Calculated properties

1. a-InGaZnO4 (cooling rate 270 K/ps), In atom (bonded to 5 O; 3.46 Å from the defect) at interstitial H (charge -1; as a hydroxyl; nearest metals In at 2.7 Å, In at 2.8 Å, Ga at 3.2 Å, In at 3.5 Å and Zn at 3.5 Å): r2SCAN meta-GGA (remark: such values missed their lab check, which had only other elements; a learned potential made the glass; it may ionize in a larger cell; metals trap two of the electrons, and in HSE06 such forms are almost never as stable as charge +1) ¹¹⁵In quadrupolar coupling constant C_Q 234 MHz, asymmetry parameter η of the electric field gradient tensor 0.55
2. surface reaction MoO2Br2(ads) + SiH3(ads) → MoO2Br(ads) + SiH3Br(ads) on Si-terminated tetragonal MoSi2(112): harmonic transition-state theory on RPBE//rev-vdW-DF2 log10 of the forward reaction rate per site in s⁻¹ at unit coverages and 200 °C 0.5, log10 of the forward reaction rate per site in s⁻¹ at unit coverages and 300 °C 2.5, log10 of the forward reaction rate per site in s⁻¹ at unit coverages and 400 °C 3.9
3. silanol-terminated SiO2(101) in the α-cristobalite structure, αOH = 4.9 OH/nm² (single silanols only), reaction O-HfI3* + H2S → O-HfI2(SH)* + HI (co-reactant's ligand exchange; following O-H* + HfI4 → O-HfI3* + HI; the grafted Hf is bonded to one O and one OH of the surface), 1.63 nm² supercell: r²SCAN+rVV10 (remark: not checked against measurements) adsorption energy of the reactant before it reacts (negative values mean binding) -0.53 eV, energy change on going from the separated reactants to the separated products 0.53 eV, energy change from the separated reactants to the separated products, at the energetically preferred site found 0.45 eV, energy of the adsorbed products relative to the separated reactants, before desorption 0.17 eV, ΔE_des of the gaseous product 0.35 eV
4. hydroxylated α-Al2O3(0001), with 15.3 bridging OH per nm², band of the bend of CH bonded to two C (mixed with the skeletal bend at CH bonded to two C and Hf; the 4th highest in wavenumber of 7 such; one mode per cell) at the reacting site after the step O-H* + Hf(MeCp)2Me(OMe) → O-Hf(MeCp)2(OMe)* + CH4, 1.4 nm² cell: r²SCAN+rVV10 (remark: not checked against measurements; the product may have lower forms) IR band intensity per simulation cell (electric field along the surface normal) 0.1 km/mol
5. Sb single atom + V_Se(top) in free-standing 1H-MoSe2 monolayer, TS for passing through the sheet: r²SCAN+rVV10 h above the central plane of the sheet -1.66 Å, electrons lost by Sb according to Bader charge analysis 0.35 e, Sb magnetic moment (Hirshfeld) 0.06 μ_B, N↑ − N↓ 1 μ_B, r_min(Sb–Se) 2.48 Å, r_min(Sb–Mo) 2.66 Å
6. Al(CH3)3F/Mo(321) adsorption system: rev-vdW-DF2 (remark: a bond is so stretched that an adsorbate may be little more than its pieces) shortest adsorbate-to-substrate Al–Mo bond distance 2.63 Å, shortest adsorbate-to-substrate C–Mo bond distance 2.33 Å, shortest adsorbate-to-substrate H–Mo bond distance 2.04 Å, shortest adsorbate-to-substrate F–Mo bond distance 2.19 Å, C–H bond length in the adsorbate 1.15 Å, longest intra-adsorbate Al-C bond length 2.16 Å
7. ruthenium (0001) bearing a complete H adlayer in the fcc positions, N atom (in C11H24HfN3, which has no bond to the surface; bonded to 2 C and Hf; one of 2 alike) of reacted HfCp(NMe2)3 (turned into C11H24HfN3 (with H from the slab, with no bond to the surface)), areal coverage of 0.99 per square nanometer: r²SCAN on r²SCAN+rVV10 geometries (remark: other products may be lower) ground-state QTAIM charge of N -1.27 e
8. F-43m SiGe host with tin incorporated at 3.12% of the germanium lattice positions (7.3×10²⁰ cm⁻³), ordered alloy, periodically repeated neutral dopants, lattice constants fixed at the undoped r2SCAN values, no SOC: LAK on r²SCAN geometries (remark: not checked against measurements) conduction band velocity renormalization v/v_undoped at the nominal Fermi level for one electron per dopant (corrected for Brillouin-zone folding) 1, retained spectral weight (unfolded conduction band, at the level for 1 electron/dopant) 98 %, Sn character of the CB (at EF for 1 e⁻ per dopant) 1.7 %, projection of the pristine host conduction band onto the atom the dopant replaces, at the Fermi energy assuming one electron per dopant 1.7 %
9. H2O2 on the bare copper (111) surface, coverage 1.14 per nm², reacted: split into 2 × OH (on Cu), 1 O-O bond opened: r²SCAN+rVV10 (remark: this method missed its lab check; other products may be lower) energy of reactive adsorption from the gas phase, negative for exothermic adsorption -4.04 eV
10. one bromine atom incorporated on the molybdenum sublattice of Mo3Si at 2.4 Å below the silicon-terminated (110) face: RPBE on rescaled rev-vdW-DF2 geometries (remark: the same calculation in rev-vdW-DF2 missed its lab check on pure metals; metastable, as a structure with a displaced host atom lies over 1 eV lower) formation energy of substitutional Br on the Mo site relative to HBr(g) − 1/2 H2(g) and Mo(s) 5.33 eV, energy of the impurity at this site relative to the same kind of site 4.1 Å deep (negative means more stable here) 0.12 eV
11. amorphous indium gallium zinc oxide with an atomic ratio of In:Ga:Zn = 5:1:6, O atom (neighbours Zn at 1.95 Å (which has 4 O), Zn at 1.96 Å (4 O), Zn at 1.98 Å (4 O), In at 2.30 Å (5 O)), quenched structure 4, no defects, broadening of 1 eV, energy axis shifted so the ZnO peak matches experiment: LAK with a full core hole on r²SCAN geometries (remark: not checked against measurements; a learned potential made the glass) peak absorption cross section at the oxygen K edge (1st peak out of 2) 1.14 Mb, peak absorption cross section at the oxygen K edge (2nd peak out of 2) 0.36 Mb
12. gallium zinc oxide (amorphous, 1 Ga per 5 Zn), Zn atom (bonded to 4 O; 4.00 Å from the defect) at an O vacancy holding one H (charge +1; as H on metal; the missing O was bonded to 1 Ga and 3 Zn; nearest metals Zn at 1.5 Å, Zn at 2.1 Å, Zn at 2.1 Å, Ga at 2.4 Å and Zn at 3.4 Å): r2SCAN meta-GGA (remark: not checked against measurements; a learned potential made the glass; without the cell's charged background, about 0.2 eV higher per unit of positive charge; with the core hole its sign may differ) initial-state Zn 1s binding energy relative to the average for zinc in the defect-free film 0.08 eV, change in the atom's initial-state Zn 1s binding energy on introducing the defect 0.12 eV